## GdY2Zn3 (P4/mmm)
DFT (PBEsol) results
energy to promote an f electron to empty band states (Hubbard-I limit): 7.5 eV

## NaCl-type americium(II) oxide
DFT (PBEsol) results
energy to promote an f electron to empty band states (Hubbard-I limit): 3.7 eV